First-principles data

formula; symmetry; system; functional; remark; result
Hf2Ga5(100); P4/mbm, No. 127; 14.0 Å film; DFT (LDA); -; density of states within about 0.2 eV of the Fermi energy 0.688 states/eV per atom
Sc5SnBi4(110); I4/m, No. 87; 6.6 Å film; r²SCAN+SOC; -; density of states within about 0.2 eV of the Fermi energy 0.584 states/eV per atom
Ti2CoCu; P4mm; (110) surface, 6.4 Å film; DFT-r2SCAN; -; "density of states within about 0.2 eV of the Fermi energy 0.722 states/eV per atom; spin polarisation near the Fermi level 4.71 %; largest on-site spin moment 1.516 Bohr magnetons"
full-Heusler HfNi2Sn; Fm-3m; -; TM; -; "density of states within about 0.2 eV of the Fermi energy 0.522 states/eV per atom; Fermi velocity averaged over the Fermi surface 3.921 10⁵ m/s"
CuInSn(100); P4/nmm, No. 129; 11.2 Å film; DFT-PBEsol; doubtful; density of states within about 0.2 eV of the Fermi energy 0.440 states/eV per atom
Cu2Te; Cmcm, No. 63; -; DFT (LDA); -; density of states within about 0.2 eV of the Fermi energy 0.415 states/eV per atom
Cu2In; Cmcm, No. 63; -; DFT-HSE06; -; density of states within about 0.2 eV of the Fermi energy 0.229 states/eV per atom
OsAl; -; slab cut parallel to the (110) plane, about 11 Å thick, with Ru for the outermost Os; DFT-PBEsol; -; density of states within about 0.2 eV of the Fermi energy 0.887 states/eV per atom
SrPd2Si2; -; slab cut parallel to the (100) plane, about 8 Å thick; DFT-HSE06; -; density of states within about 0.2 eV of the Fermi energy 0.456 states/eV per atom
LaRhGe; I41md; (100) surface, 8.7 Å film; DFT-r2SCAN; -; density of states within about 0.2 eV of the Fermi energy 0.621 states/eV per atom
CoNi3(110); P4/mmm, No. 123; 5.2 Å film; vdW-DF2; -; "density of states within about 0.2 eV of the Fermi energy 1.527 states/eV per atom; spin polarisation near the Fermi level -76.96 %; largest on-site spin moment 1.887 Bohr magnetons"
SrAuP(100); I-4m2, No. 119; 4.3 Å film; r²SCAN+SOC; doubtful; density of states within about 0.2 eV of the Fermi energy 0.333 states/eV per atom
TiCu3Al2(10-10); P63/mmc, No. 194; 10.6 Å film; DFT-HSE06; -; density of states within about 0.2 eV of the Fermi energy 0.440 states/eV per atom
Ni8Ga2Sb(001); C2/m, No. 12; 5.5 Å film; DFT-HSE06; -; density of states within about 0.2 eV of the Fermi energy 0.650 states/eV per atom
Co5CuGa4(101); P4/mmm, No. 123; 11.1 Å film; r²SCAN+rVV10; -; "density of states within about 0.2 eV of the Fermi energy 0.583 states/eV per atom; spin polarisation near the Fermi level -14.40 %; largest on-site spin moment 1.939 Bohr magnetons"
MnPt2Al4(10-11); R-3m, No. 166; 10.8 Å film; DFT-PBEsol; -; "density of states within about 0.2 eV of the Fermi energy 0.532 states/eV per atom; spin polarisation near the Fermi level -57.18 %; largest on-site spin moment 2.380 Bohr magnetons"
Zn2Ga3Al3(010); Immm, No. 71; 9.9 Å film; optB88-vdW; doubtful; density of states within about 0.2 eV of the Fermi energy 0.383 states/eV per atom
CoCrP2; P21/m, No. 11; -; DFT-PBEsol; -; density of states within about 0.2 eV of the Fermi energy 0.607 states/eV per atom
HfAg4Zn5(110); P4/mmm, No. 123; 6.5 Å film; r²SCAN+D3(BJ)-ATM; -; density of states within about 0.2 eV of the Fermi energy 0.432 states/eV per atom
Cr2Co(001); I4/mmm, No. 139; 11.1 Å film; DFT-r2SCAN; -; density of states within about 0.2 eV of the Fermi energy 0.960 states/eV per atom
Sc2CuS; Cmcm, No. 63; -; r²SCAN+D3(BJ)-ATM; -; density of states within about 0.2 eV of the Fermi energy 0.486 states/eV per atom
LaScP2; R-3m; -; HSE03; -; density of states within about 0.2 eV of the Fermi energy 0.089 states/eV per atom
Sn2HgBi2(100); P-1, No. 2; 8.8 Å film; r²SCAN-L; doubtful; density of states within about 0.2 eV of the Fermi energy 0.431 states/eV per atom
Au2Pd3Sn2(100); C2/m, No. 12; 9.0 Å film; DFT-PBEsol; -; density of states within about 0.2 eV of the Fermi energy 0.398 states/eV per atom
Ca2Cu2Ga(010); C2/c, No. 15; 8.3 Å film; DFT-HSE06; -; density of states within about 0.2 eV of the Fermi energy 0.469 states/eV per atom
Ti3Co2(110); P4/mmm, No. 123; 4.2 Å film; r²SCAN+rVV10; doubtful; "density of states within about 0.2 eV of the Fermi energy 0.818 states/eV per atom; spin polarisation near the Fermi level 6.80 %; largest on-site spin moment 1.115 Bohr magnetons"
Y2InSn2; P4/mbm, No. 127; -; OFR2; doubtful; density of states within about 0.2 eV of the Fermi energy 0.584 states/eV per atom
Zr3N2(0001); R-3c, No. 167; 10.4 Å film; DFT-r2SCAN; -; density of states within about 0.2 eV of the Fermi energy 0.658 states/eV per atom
Hf2TiSe2Te4; C2/m, No. 12; -; DFT-r2SCAN; -; density of states within about 0.2 eV of the Fermi energy 0.217 states/eV per atom
Hf5TaFe4; P4/mmm; (110) surface, 8.8 Å film; optB88-vdW; -; density of states within about 0.2 eV of the Fermi energy 0.974 states/eV per atom
YPt3As(100); I4mm, No. 107; 10.0 Å film; DFT-HSE06; -; density of states within about 0.2 eV of the Fermi energy 0.455 states/eV per atom
MoReS3Se; P2/m, No. 10; nanosheet, 2 layers; rev-vdW-DF2; -; density of states within about 0.2 eV of the Fermi energy 0.519 states/eV per atom